formula & system & theory & remark & result \\
\hline
Ba-W co-doped m-ZrO$_2$ (P21/c), 6.25 cat% Ba and 6.25 cat% W & stress-free, one quasi-random Zr28Ba2W2O64 cell & DFT (LDA) & not checked against measurements & shortest lattice parameter of the pseudocubic cell 5.130 Å; intermediate pseudo-cubic cell parameter 5.204 Å; maximum pseudocubic lattice parameter 5.299 Å \\
clean Ru(0001) surface versus an a-SiO$_2$ surface with 4.1 OH groups per nm² & initial uptake of TaCl5 after the inhibitor aniline (100 Pa; a full layer wherever it stays), precursor at 10 Pa & transition-state theory on optB88-vdW//r²SCAN+rVV10 (no better than guessing on published processes) & r2SCAN+rVV10 missed its lab check on sticking probabilities; first steps on ideal surfaces, not a film's selectivity; one patch of a glass that a learned potential made; the slab has a lower form; this approach missed its lab check on selectivity; uptake on Ru(0001) may be too high & log10 uptake rate on Ru(0001) minus log10 uptake rate on SiO$_2$ at 250 °C 0.0; log10 uptake rate on Ru(0001) minus log10 uptake rate on SiO$_2$ at 400 °C 0.1 \\